Computed values

| compound | space group | functional | remark | enthalpy of mixing ΔH_mix from the Fd-3m end members YbCo2 and LuCo2 [meV atom⁻¹] |
|---|---|---|---|---|
| YbLuCo4 | I-4m2 | optB88-vdW | doubtful: it includes the strain energy of another functional's geometry | -23.67 |